Calculated properties

When Zr3MnO (Pm-3m) (-3% uniaxial strain along [110], other dimensions held) is calculated with r²SCAN, the computed electronic band gap is 0.00 eV. When HgZn3S3Te (P3m1) is calculated with r²SCAN, the computed electronic band gap is 0.23 eV. When rhombohedral antimony (R-3m) (+1% biaxial strain in the (11-20) plane) is calculated with HSE12, the computed electronic band gap is 0.00 eV. When unstrained Sb (amorphous) is measured, the band gap is 0.1 eV. When Y2NiAg (Amm2) (on the lattice of Y2PtAg) is calculated with r²SCAN, the computed electronic band gap is 0.00 eV. We ran HISS on germanium carbide (Ama2) and found that its computed electronic band gap is 0.00 eV. We ran HSE on CoAu2In2 (P3m1) and found that its computed electronic band gap is 0.00 eV. We ran HSEsol on MgSrNF (R3m) and found that its computed electronic band gap is 2.33 eV. We ran WC on Ga3Sb2 (P-3m1) and found that its computed electronic band gap is 0.00 eV. We ran r²SCAN on SrNbNO2 (I4cm) (-0.5% uniaxial strain along [110]) and found that its computed electronic band gap is 1.81 eV. In experiments on unstrained SrNbNO2 (phase not stated), the band gap is 1.8 eV. We ran GGA-PBEsol on MgZnO2 (I41/amd) and found that its computed electronic band gap is 1.85 eV. Measurements on Mg0.5Zn0.5O (alloy) find a band gap of 4.5 eV (film, metastable solid solution). We ran HSE on MgCuCd2Se4 (I-42m) and found that its computed electronic band gap is 0.00 eV. We ran LC-ωPBE on Ba2ScFeO6 (Fm-3m) (remark: not the ground state) and found that its computed electronic band gap is 7.10 eV.